Simulation summary

HSE06 gives Ca4MgTe3S2 in Imm2, No. 44 (remark: doubtful: it includes the strain energy of another functional's geometry) an energy of mixing from Ca4MgS5 and Ca4MgTe5 in the Immm structure of 58.01 meV/atom.
mBEEF predicts that Ca4MgTe4S in Immm (remark: doubtful: the cell and its end members may not have kept one structure) has an energy of mixing from Ca4MgS5 and Ca4MgTe5 in the Immm structure of 31.22 meV/atom.